Computed values

Q: What does rev-vdW-DF2 give for cyclo[C(CH2CH3)(SiH2)CHCHCHCH](ads) → cyclo[C(CH2CH3)(SiH)CHCHCHCH](ads) + H(ads) on the mixed Ru/Si-terminated (110) surface of CsCl-structured RuSi (remark: this method missed its lab check)?
A: The transition-state energy relative to the adsorbed reactant is 0.51 eV.

Q: What does r²SCAN+rVV10//rev-vdW-DF2 give for the reaction CNH2* → NH2* + C* on Si-terminated C54-TiSi2(111) (remark: the same calculation in rev-vdW-DF2 missed its lab check)?
A: The transition-state energy relative to the adsorbed reactant is 0.56 eV.

Q: What does optB88-vdW//rev-vdW-DF2 give for the reaction BCl* → B* + Cl* on Mo(110) (remark: the same calculation in rev-vdW-DF2 missed its lab check)?
A: The transition-state energy relative to the adsorbed reactant is 0.42 eV.

Task: estimate the rev-vdW-DF2 result for the RuO(CH2CHCH2)* fragmentation step giving RuO* + CH2CHCH2* on an Ru(0001) slab (remark: this method missed its lab check).
Answer: transition-state energy relative to the adsorbed reactant 0.73 eV

Task: estimate the rev-vdW-DF2 result for cleavage of CHCHCCHCH* into CHCHC* and C2H2* on δ-Ni2Si(100) terminated by Ni (axis convention b < a < c) (remark: this method missed its lab check).
Answer: transition-state energy relative to the adsorbed reactant 1.37 eV

Q: What does optB88-vdW//rev-vdW-DF2 give for the reaction PH2* → PH* + H* on Si-terminated tetragonal MoSi2(112) (remark: the same calculation in rev-vdW-DF2 missed its lab check)?
A: The transition-state energy relative to the adsorbed reactant is 0.66 eV.

Q: What does rev-vdW-DF2 give for the dissociation RhO(Me-amd)* → RhO* + Me-amd* on the Rh(111) surface (Me-amd: N,N'-dimethylacetamidinate) (remark: this method missed its lab check)?
A: The transition-state energy relative to the adsorbed reactant is 0.67 eV.

Q: What does rev-vdW-DF2 give for MoO(OH)* → MoO* + OH* on the Mo/N-terminated β-Mo2N(001) surface (remark: this method missed its lab check)?
A: The transition-state energy relative to the adsorbed reactant is 1.45 eV.

Task: estimate the RPBE//rev-vdW-DF2 result for Ir(C2H5)F5* → Ir(C2H4)F5* + H* on Ir(111) (remark: further bonds break past the saddle).
Answer: transition-state energy relative to the adsorbed reactant 1.28 eV

Q: What does r²SCAN+rVV10//rev-vdW-DF2 give for CH3C(CH3)(O)N* → CH3C(CH3)O* + N* on Cu(111) (remark: the same calculation in rev-vdW-DF2 missed its lab check)?
A: The transition-state energy relative to the adsorbed reactant is 0.84 eV.

Task: estimate the optB88-vdW//rev-vdW-DF2 result for Co(CH2CHCH2)(CO)2(ads) → Co(CH2CHCH2)(CO)(ads) + CO(ads) on mixed-terminated (Al/Co) CoAl(110) (remark: the same calculation in rev-vdW-DF2 missed its lab check; an earlier saddle may be higher).
Answer: transition-state energy relative to the adsorbed reactant 0.30 eV

Q: What does rev-vdW-DF2 give for *AlH3Cl → *AlH2Cl + *H on Al3Ta(110) (Al-terminated) (remark: this method missed its lab check)?
A: The transition-state energy relative to the adsorbed reactant is 0.21 eV.

Q: What does rev-vdW-DF2 give for the reaction TiCp(NH)* → Ti(NH)* + (Cp)* on N/Ti-terminated TiN(100) (remark: this method missed its lab check)?
A: The transition-state energy relative to the adsorbed reactant is 2.04 eV.

Task: estimate the rev-vdW-DF2 result for the reaction Cu(CH3CH(CH2)CH3)* → Cu* + CH3CH(CH2)CH3* on Al-terminated θ-CuAl2(001) (remark: this method missed its lab check).
Answer: transition-state energy relative to the adsorbed reactant 0.45 eV

Task: estimate the r²SCAN+rVV10//rev-vdW-DF2 result for the reaction CH2NCH2* → CH2N* + CH2* on Si-terminated tetragonal WSi2(112) (remark: the same calculation in rev-vdW-DF2 missed its lab check; the surface itself rearranges).
Answer: transition-state energy relative to the adsorbed reactant 1.99 eV